Simulation summary

amorphous Te0.83Ge0.17 by r2SCAN+rVV10 (remark: a learned potential made the glass; its conductivities tend to be high) → Cahill-Pohl minimum thermal conductivity at 300 K 0.23 W/(m K), Cahill-Pohl minimum thermal conductivity at high temperature 0.23 W/(m K), longitudinal speed of sound 2.14 km/s, transverse speed of sound 1.16 km/s
amorphous Se0.54Sb0.25Te0.21 by r2SCAN+rVV10 (remark: a learned potential made the glass; its conductivities tend to be high) → Cahill-Pohl minimum thermal conductivity at 300 K 0.25 W/(m K), Cahill-Pohl minimum thermal conductivity at high temperature 0.26 W/(m K), longitudinal speed of sound 2.22 km/s, transverse speed of sound 1.19 km/s
amorphous Te0.39As0.29Ge0.22Sb0.1 by r2SCAN+rVV10 (remark: a learned potential made the glass; its conductivities tend to be high) → Cahill-Pohl minimum thermal conductivity at 300 K 0.29 W/(m K), Cahill-Pohl minimum thermal conductivity at high temperature 0.30 W/(m K), longitudinal speed of sound 2.50 km/s, transverse speed of sound 1.38 km/s
amorphous Hf0.59Al0.3Ti0.11O1.85 by r2SCAN+rVV10 (remark: a learned potential made the glass) → Cahill-Pohl minimum thermal conductivity at 300 K 1.0 W/(m K), Cahill-Pohl minimum thermal conductivity at high temperature 1.1 W/(m K), longitudinal speed of sound 5.22 km/s, transverse speed of sound 2.75 km/s
amorphous Si26As14Te48S12 by r2SCAN+rVV10 (remark: a learned potential made the glass; its conductivities tend to be high) → Cahill-Pohl minimum thermal conductivity at 300 K 0.25 W/(m K), Cahill-Pohl minimum thermal conductivity at high temperature 0.26 W/(m K), longitudinal speed of sound 2.27 km/s, transverse speed of sound 1.26 km/s
amorphous Ti65Pb19Nb16 oxide by r2SCAN+rVV10 (remark: a learned potential made the glass) → Cahill-Pohl minimum thermal conductivity at 300 K 0.92 W/(m K), Cahill-Pohl minimum thermal conductivity at high temperature 1.0 W/(m K), longitudinal speed of sound 4.93 km/s, transverse speed of sound 2.59 km/s
amorphous GaInSnOx (Ga:In:Sn = 36:33:31) by r2SCAN+rVV10 (remark: a learned potential made the glass) → Cahill-Pohl minimum thermal conductivity at 300 K 0.96 W/(m K), Cahill-Pohl minimum thermal conductivity at high temperature 1.1 W/(m K), longitudinal speed of sound 5.21 km/s, transverse speed of sound 2.66 km/s
amorphous Si5Te50S45 by r2SCAN+rVV10 (remark: a learned potential made the glass; its conductivities tend to be high) → Cahill-Pohl minimum thermal conductivity at 300 K 0.26 W/(m K), Cahill-Pohl minimum thermal conductivity at high temperature 0.27 W/(m K), longitudinal speed of sound 2.30 km/s, transverse speed of sound 1.20 km/s
amorphous InSnGaOx (In:Sn:Ga = 64:24:12) by r2SCAN+rVV10 (remark: a learned potential made the glass) → Cahill-Pohl minimum thermal conductivity at 300 K 0.91 W/(m K), Cahill-Pohl minimum thermal conductivity at high temperature 1.0 W/(m K), longitudinal speed of sound 5.01 km/s, transverse speed of sound 2.54 km/s
amorphous La59Hf31Zr5Te5 oxide by r2SCAN+rVV10 (remark: a learned potential made the glass) → Cahill-Pohl minimum thermal conductivity at 300 K 0.74 W/(m K), Cahill-Pohl minimum thermal conductivity at high temperature 0.79 W/(m K), longitudinal speed of sound 4.39 km/s, transverse speed of sound 2.21 km/s
amorphous La0.82Hf0.18O1.59 by r2SCAN+rVV10 (remark: a learned potential made the glass) → Cahill-Pohl minimum thermal conductivity at 300 K 0.70 W/(m K), Cahill-Pohl minimum thermal conductivity at high temperature 0.76 W/(m K), longitudinal speed of sound 4.37 km/s, transverse speed of sound 2.19 km/s
amorphous Si0.54Al0.31P0.15O1.92 by r2SCAN+rVV10 (remark: a learned potential made the glass) → Cahill-Pohl minimum thermal conductivity at 300 K 1.1 W/(m K), Cahill-Pohl minimum thermal conductivity at high temperature 1.2 W/(m K), longitudinal speed of sound 5.92 km/s, transverse speed of sound 3.49 km/s
amorphous hafnium yttrium aluminum oxynitride (Y/(Hf+Y+Al) = 0.22, Al/(Hf+Y+Al) = 0.18, N/(N+O) = 0.2) by r2SCAN+rVV10 (remark: a learned potential made the glass) → Cahill-Pohl minimum thermal conductivity at 300 K 0.94 W/(m K), Cahill-Pohl minimum thermal conductivity at high temperature 1.1 W/(m K), longitudinal speed of sound 5.09 km/s, transverse speed of sound 2.68 km/s
amorphous Se0.56Ge0.27Te0.17 by r2SCAN+rVV10 (remark: a learned potential made the glass; its conductivities tend to be high) → Cahill-Pohl minimum thermal conductivity at 300 K 0.24 W/(m K), Cahill-Pohl minimum thermal conductivity at high temperature 0.25 W/(m K), longitudinal speed of sound 2.11 km/s, transverse speed of sound 1.17 km/s
amorphous Ta0.5Ti0.3Nb0.2O2.35 by r2SCAN+rVV10 (remark: a learned potential made the glass) → Cahill-Pohl minimum thermal conductivity at 300 K 0.81 W/(m K), Cahill-Pohl minimum thermal conductivity at high temperature 0.88 W/(m K), longitudinal speed of sound 4.31 km/s, transverse speed of sound 2.38 km/s
amorphous Zn0.39In0.31Zr0.3O1.45 by r2SCAN+rVV10 (remark: a learned potential made the glass) → Cahill-Pohl minimum thermal conductivity at 300 K 0.94 W/(m K), Cahill-Pohl minimum thermal conductivity at high temperature 1.1 W/(m K), longitudinal speed of sound 5.31 km/s, transverse speed of sound 2.59 km/s
amorphous Se0.6As0.25Te0.15 by r2SCAN+rVV10 (remark: a learned potential made the glass; its conductivities tend to be high) → Cahill-Pohl minimum thermal conductivity at 300 K 0.25 W/(m K), Cahill-Pohl minimum thermal conductivity at high temperature 0.25 W/(m K), longitudinal speed of sound 2.16 km/s, transverse speed of sound 1.12 km/s
amorphous Al52Si35Hf13 oxynitride with 50% N by r2SCAN+rVV10 (remark: a learned potential made the glass) → Cahill-Pohl minimum thermal conductivity at 300 K 1.3 W/(m K), Cahill-Pohl minimum thermal conductivity at high temperature 1.7 W/(m K), longitudinal speed of sound 7.39 km/s, transverse speed of sound 4.08 km/s
amorphous Si0.39Zr0.31Ta0.3O2.15 by r2SCAN+rVV10 (remark: a learned potential made the glass) → Cahill-Pohl minimum thermal conductivity at 300 K 0.86 W/(m K), Cahill-Pohl minimum thermal conductivity at high temperature 0.94 W/(m K), longitudinal speed of sound 4.64 km/s, transverse speed of sound 2.59 km/s
amorphous Te0.49Se0.3Si0.21 by r2SCAN+rVV10 (remark: a learned potential made the glass; its conductivities tend to be high) → Cahill-Pohl minimum thermal conductivity at 300 K 0.23 W/(m K), Cahill-Pohl minimum thermal conductivity at high temperature 0.23 W/(m K), longitudinal speed of sound 2.11 km/s, transverse speed of sound 1.13 km/s
amorphous Zn0.56Ga0.29Zr0.15O1.29 by r2SCAN+rVV10 (remark: a learned potential made the glass) → Cahill-Pohl minimum thermal conductivity at 300 K 0.99 W/(m K), Cahill-Pohl minimum thermal conductivity at high temperature 1.1 W/(m K), longitudinal speed of sound 5.33 km/s, transverse speed of sound 2.68 km/s
amorphous Zn0.32Al0.25In0.25Zr0.18O1.43 by r2SCAN+rVV10 (remark: a learned potential made the glass) → Cahill-Pohl minimum thermal conductivity at 300 K 1.0 W/(m K), Cahill-Pohl minimum thermal conductivity at high temperature 1.1 W/(m K), longitudinal speed of sound 5.46 km/s, transverse speed of sound 2.80 km/s
amorphous Te0.42Ge0.36Se0.22 by r2SCAN+rVV10 (remark: a learned potential made the glass; its conductivities tend to be high) → Cahill-Pohl minimum thermal conductivity at 300 K 0.27 W/(m K), Cahill-Pohl minimum thermal conductivity at high temperature 0.27 W/(m K), longitudinal speed of sound 2.34 km/s, transverse speed of sound 1.29 km/s
amorphous Te0.5Ge0.31Se0.19 by r2SCAN+rVV10 (remark: a learned potential made the glass; its conductivities tend to be high) → Cahill-Pohl minimum thermal conductivity at 300 K 0.25 W/(m K), Cahill-Pohl minimum thermal conductivity at high temperature 0.25 W/(m K), longitudinal speed of sound 2.22 km/s, transverse speed of sound 1.22 km/s